Calculated properties

crystal & case & theory & remark & result \\
\hline
OH-terminated α-cristobalite SiO2(101) with 4.9 OH nm⁻² as single silanols & reaction O-In(NMe2)2* + NH3 → O-In(NH2)(NMe2)* + HNMe2 (co-reactant's ligand exchange; following O-H* + In(NMe2)3 → O-In(NMe2)2* + HNMe2; the grafted In is bonded to one O and one OH of the surface), simulation box cross-sectional area: 1.63 nm2 & r²SCAN+rVV10 & the starting surface has a lower form & ZPE contribution to the adsorption energy of the intact reactant 0.11 eV; reaction zero-point energy change ΔZPE (infinitely separated reactants to infinitely separated products) 0.04 eV \\
hydroxylated m-HfO2(-111) surface with 2.3 nm⁻² terminal and 2.3 nm⁻² bridging OH & reaction O-TaCl4* + H2O → O-TaCl3(OH)* + HCl (co-reactant's ligand exchange; following O-H* + TaCl5 → O-TaCl4* + HCl; the grafted Ta is bonded to two O of the surface), simulation box cross-sectional area: 1.31 nm2 & r²SCAN+rVV10 & includes a rearrangement of the surface; the reference surface relaxed to a lower form; the surface rearranged as it relaxed & ZPE contribution to the adsorption energy of the intact reactant 0.11 eV \\